According to r2SCAN, Y2Ni4Ga3(101) (#64) (spin polarisation off) has a surface energy per unit area of 1.38 J m⁻². At the r2SCAN level, CaLa2Ga(101) (#123) shows a surface energy per unit area of 0.59 J m⁻². According to r2SCAN, melilite-type Ca2ZnGe2O7(001) has a surface energy per unit area of 0.99 J m⁻². According to r2SCAN, the (0001) surface of Ni2Sn4Te (R-3m) (no spin) has a surface energy per unit area of 0.06 J m⁻². At the r2SCAN level, Ti3Mo2Tc2(01-12) (#166) shows a surface energy per unit area of 2.95 J m⁻². According to r²SCAN+rVV10, Ba3AlBi3(001) (#64) has a surface energy per unit area of 0.38 J m⁻². At the r2SCAN level, the (101) surface of CuMnS2 (Pnma) shows a surface energy per unit area of 0.44 J m⁻². At the r²SCAN+rVV10 level, the (01-13) surface of CaPbMgTe3 (P3m1) shows a surface energy per unit area of 0.46 J m⁻². At the r2SCAN level, the (112) surface of BaCN2 (I4/mcm) shows a surface energy per unit area of 0.50 J m⁻². According to r2SCAN, orthorhombic germanium(II) sulfide(100) (#62) has a surface energy per unit area of 0.11 J m⁻². According to r2SCAN, the (11-20) surface of CaAl3 (R-3m) has a surface energy per unit area of 0.93 J m⁻². According to r2SCAN, a (001)-oriented surface of BT4 (BaTi4O9) (#59) has a surface energy per unit area of 0.61 J m⁻².